| formula | symmetry | case | functional | remark | result |
|---|---|---|---|---|---|
| wurtzite AlN | P63mc | Mg on Al's site next to Mg on Al's site, charge +1, spin 3/2, about C1 symmetry, nucleus: N with 2 Al at 1.87 to 1.88 Å and 2 Mg at 2.05 to 2.09 Å, with the most spin | HSE | - | isotropic hyperfine parameter A_iso of ¹⁴N 4.60 MHz; ¹⁴N anisotropic hyperfine constant b (A∥ = a + 2b) 10.2 MHz; e²Qq/h (¹⁴N) 5.32 MHz; quadrupole asymmetry parameter 0.17; ∫(ρ↑ − ρ↓) dV over the atom's Voronoi cell 0.680 electrons; PAW-sphere s spin population of the atom 0.014 electrons |
| h-boron nitride | - | Be–Be defect pair (Be_B–Be_B), at the measured lattice, charge -1, spin 1/2, about C2 symmetry, nucleus: N with 3 B at 1.43 to 1.47 Å, 2.44 Å from the atom with the most spin, mean of 2 alike | r2SCAN on HSE06 geometries | in a test radical the isotropic part was over 25% off the all-electron value | isotropic hyperfine parameter A_iso of ¹⁴N 3.94 MHz; ¹⁴N anisotropic hyperfine constant b (A∥ = a + 2b) 2.05 MHz |
| wurtzite gallium(III) nitride | - | Sr substitutional on Ga, charge +1, spin 1, about Cs symmetry, nucleus: N with 3 Ga at 1.96 to 1.99 Å and 1 Sr at 2.34 Å, with the most spin, mean of 2 alike | HSE | - | isotropic hyperfine parameter A_iso of ¹⁴N 15.0 MHz; ¹⁴N anisotropic hyperfine constant b (A∥ = a + 2b) 18.5 MHz; e²Qq/h (¹⁴N) 3.99 MHz; quadrupole asymmetry parameter 0.03; ∫(ρ↑ − ρ↓) dV over the atom's Voronoi cell 0.788 electrons; PAW-sphere s spin population of the atom 0.021 electrons |